Computed values

## amorphous InGaZnO4 of low density (5.24 g/cm³), In atom (bonded to 5 O at 2.03 to 2.28 Å), defect-free, quenched sample 6
r²SCAN results
remark: such values missed their lab check, which had only other elements; a learned potential made the glass
QCC C_Q for In-115: -387 MHz
electric-field-gradient (EFG) asymmetry η: 0.36